{"compound": "amorphous In-Ga oxide (In:Ga = 1:2)", "system": "O atom (bonded to 3 In and 1 Ga; 3.03 Å from the defect) at an O vacancy (charge +2; the missing O was bonded to 2 In and 1 Ga; nearest metals Ga at 2.2 Å, In at 2.5 Å, Ga at 2.5 Å, In at 2.9 Å and In at 3.5 Å)", "method": "LAK on r²SCAN geometries", "remark": "such values missed their lab check; a learned potential made the glass", "electric quadrupole coupling constant C_Q of the O-17 nucleus [MHz]": 2.25}